compound & space group & case & theory & remark & specific surface energy [J/m2] & observed \\
\hline
ordered Ta0.5Nb0.5N(11-20) slab & P-6m2, No. 187 & 4.4 Å film & DFT (PBEsol) & - & 2.8 & - \\
SiO2 & Pna21 & (100) surface, 5.1 Å film & Tersoff (force field) & - & 2.3 & SiO2 (phase not stated): mean surface energy 0.307 J/m² (silica) \\
CaPtGa(010) slab & Pnma, No. 62 & 8.8 Å film & DFT (PBEsol) & - & 1.1 & - \\
InGaAlAs3 & P3m1 & (11-20) surface, 4.2 Å film & r2SCAN meta-GGA & - & 0.5 & - \\
D023 ZrAl3 & I4/mmm & (100) surface, 8.0 Å film & DFT (PBEsol) & - & 1.9 & - \\
GeO2(110) slab & C222_1, No. 20 & 13.2 Å film & DFT (PBE) & doubtful: it includes the strain energy of another functional's geometry & 1.1 & - \\
PbSnS2(11-20) slab & R-3m, No. 166 & 4.2 Å film & DFT (PBE) & - & 0.1 & - \\
Al2NP(11-20) slab & R3m, No. 160 & 5.2 Å film & PBEsol+D3(BJ) & doubtful: it includes the strain energy of another functional's geometry & 1.2 & - \\
Cd2NF & R-3m & (11-20) surface, 3.5 Å film & DFT (PBEsol) & - & 0.9 & - \\
rock-salt ZrC(001) slab & Fm-3m, No. 225 & 14.1 Å film & optB88-vdW & doubtful: it includes the strain energy of another functional's geometry & 1.9 & ZrC (Fm-3m): mean surface energy 0.9 J/m² \\
Nb2AlC MAX phase(10-10) slab & - & 13.4 Å film & MACE-MPA-0 (machine-learned potential) & - & 2.6 & - \\
Fe2Ni(0001) slab & P-3m1, No. 164 & 9.8 Å film & DFT (PBE) & - & 2.2 & - \\
TiPtSi2(100) slab & Pmn2_1, No. 31 & 8.1 Å film & PET-OMat-S (machine-learned potential) & - & 1.1 & - \\
ordered Rb0.5Li0.5F(001) slab & C2/c, No. 15 & 11.6 Å film & DFT (PBE) & doubtful: it includes the strain energy of another functional's geometry & 0.4 & - \\
VN(11-20) slab & P6_3mc, No. 186 & 5.9 Å film & DFT (PBE) & doubtful: it includes the strain energy of another functional's geometry & 1.5 & - \\
LaYV2O8(100) slab & I-4m2, No. 119 & 3.6 Å film & DFT (PBEsol) & - & 0.6 & - \\
InScN2 & Pna21 & (010) surface, 3.5 Å film & RPBE & doubtful: it includes the strain energy of another functional's geometry & 1.2 & - \\
Co2Cu3(001) slab & Immm, No. 71 & 6.1 Å film & DFT (PBEsol) & - & 2.0 & - \\
ordered Mg0.5Zn0.5O(11-20) slab & P3m1, No. 156 & 4.9 Å film & rigid-ion Morse (force field) & - & 1.3 & - \\
TiCrP(10-10) slab & P-62m, No. 189 & 11.1 Å film & DFT-LDA & doubtful: it includes the strain energy of another functional's geometry & 3.1 & - \\
TiVO4(010) slab & Cmmm, No. 65 & 6.5 Å film & PET-OMat-S (machine-learned potential) & - & 0.4 & - \\
Fe5CoNi2(010) slab & Cmm2, No. 35 & 5.8 Å film & vdW-DF-cx & doubtful: it includes the strain energy of another functional's geometry & 3.0 & - \\
double perovskite LiBa2ReO6(110) slab & - & 11.4 Å film & DFT (PBEsol) & - & 0.6 & - \\
cubic Ag2O(111) slab & Pn-3m, No. 224 & 5.4 Å film & WC & - & 0.7 & - \\
Cs2O & R-3m & (11-20) surface, 8.5 Å film & PBE+D3(BJ) & doubtful: it includes the strain energy of another functional's geometry & 0.2 & - \\
Co3Pd(100) slab & Imm2, No. 44 & 5.1 Å film & SevenNet-0 (machine-learned potential) & - & 2.3 & - \\
zinc-blende CuBr(110) slab & - & 6.1 Å film & PBEsol+D3(BJ) & doubtful: it includes the strain energy of another functional's geometry & 0.2 & - \\
Cd2Hg2SeTe3 & R3m & (11-20) surface, 4.6 Å film & PBE+D3(BJ) & doubtful: it includes the strain energy of another functional's geometry & 0.3 & - \\
β-Ga2O3(100) slab & - & 17.9 Å film & DFT (PBE) & doubtful: it includes the strain energy of another functional's geometry & 0.4 & - \\
CrB-type BaPb(001) slab & - & 14.4 Å film & PET-OMat-S (machine-learned potential) & - & 0.4 & - \\
TiWGe2Si2 & F222 & (110) surface, 8.2 Å film & DFT (PBEsol) & - & 2.1 & - \\
Bi2O2Te & I4/mmm & (101) surface, 7.6 Å film & DFT (PBEsol) & - & 0.5 & - \\